Simulation summary

As2 Mn1 Nb1 in P-3m1, trigonal; MACE-MPA-0 (machine-learned potential); C44: 121.5 GPa; ν (Hill average): 0.202; polycrystalline longitudinal sound velocity: 4.708 km s⁻¹; polycrystalline shear wave velocity: 2.877 km s⁻¹; Debye temperature (elastic): 368.2 K
As1 Cd1 P1 Sn1 in R3m, rhombohedral; PET-OMat-S (machine-learned potential); C44: 17.10 GPa; ν (Hill average): 0.365; polycrystalline longitudinal sound velocity: 3.616 km s⁻¹; polycrystalline shear wave velocity: 1.669 km s⁻¹; Debye temperature (elastic): 183.7 K
Al1 As2 Ga3 Sb2 in P3m1, trigonal; GGA-PBE (remark: doubtful); C44: 26.34 GPa; ν (Hill average): 0.250; Vickers hardness (empirical model): 4.824 GPa; polycrystalline longitudinal sound velocity: 4.427 km s⁻¹; polycrystalline shear wave velocity: 2.556 km s⁻¹; Debye temperature (elastic): 282.6 K
alpha-WO3 in P4/nmm, tetragonal; GGA-PBE; C44: 56.73 GPa; ν (Hill average): 0.256; polycrystalline longitudinal sound velocity: 6.422 km s⁻¹; polycrystalline shear wave velocity: 3.679 km s⁻¹; Debye temperature (elastic): 500.9 K [lab value: WO3 (phase not stated): Debye temperature 380 K (1 to 55 K, calorimetric, heat capacity)]
S2 Se4 Sn2 Ti1 in P3m1, trigonal; PET-OMat-S+D3(BJ) (machine-learned potential); C44: 10.86 GPa
Mg1 O6 Si2 Zn1 in R3, rhombohedral; GGA-PBE; C44: 56.21 GPa; maximum zone-centre vibrational frequency of the computational cell: 752.4 cm^-1; ν (Hill average): 0.280; polycrystalline longitudinal sound velocity: 8.351 km s⁻¹; polycrystalline shear wave velocity: 4.613 km s⁻¹; Debye temperature (elastic): 730.4 K
Ge3 La1 Nb1 in P63/mmc, hexagonal; SevenNet-0 (machine-learned potential); C44: 15.73 GPa; maximum zone-centre vibrational frequency of the computational cell: 315.8 cm^-1; ν (Hill average): 0.365; polycrystalline longitudinal sound velocity: 4.325 km s⁻¹; polycrystalline shear wave velocity: 1.991 km s⁻¹; Debye temperature (elastic): 242.0 K
AgCuAl2 in P-6m2; SevenNet-0 (machine-learned potential); C44: 24.81 GPa; ν (Hill average): 0.407; polycrystalline longitudinal sound velocity: 4.556 km s⁻¹; polycrystalline shear wave velocity: 1.801 km s⁻¹; Debye temperature (elastic): 243.4 K
Al2 Se1 Te1 in P-6m2, hexagonal; PET-OMat-S+D3(BJ) (machine-learned potential); C44: 8.00 GPa; maximum zone-centre vibrational frequency of the computational cell: 446.8 cm^-1
Co2 Ni2 Si7 W1 in R3m, rhombohedral; PET-OMat-S (machine-learned potential); C44: 63.33 GPa; ν (Hill average): 0.323
Ga1 Se4 V1 in I-4, tetragonal; GGA-PBEsol (remark: doubtful); C44: 14.78 GPa; ν (Hill average): 0.241
Al1 As1 Ga1 Sb1 in R3m, rhombohedral; PET-OMat-S (machine-learned potential); C44: 27.99 GPa
InAlS3 in R32; PET-MAD-S 1.6+D3(BJ) (machine-learned potential); C44: 37.30 GPa; maximum zone-centre vibrational frequency of the computational cell: 384.0 cm^-1; ν (Hill average): 0.313; polycrystalline longitudinal sound velocity: 6.061 km s⁻¹; polycrystalline shear wave velocity: 3.163 km s⁻¹; Debye temperature (elastic): 392.0 K
Al3 Ni1 Pt1 in P3m1, trigonal; MACE-MPA-0 (machine-learned potential); C44: 79.65 GPa
Cu2 Sr1 Zn3 in P6/mmm, hexagonal; PET-OMAD-S (machine-learned potential); C44: 43.35 GPa; maximum zone-centre vibrational frequency of the computational cell: 218.2 cm^-1; alloy formation enthalpy from the P6/mmm parent compounds SrCu5 and SrZn5: -28.51 meV atom⁻¹; ν (Hill average): 0.298; polycrystalline longitudinal sound velocity: 4.226 km s⁻¹; polycrystalline shear wave velocity: 2.268 km s⁻¹
C2 Si3 Sn1 in P3m1, trigonal; SevenNet-0 (machine-learned potential); C44: 30.94 GPa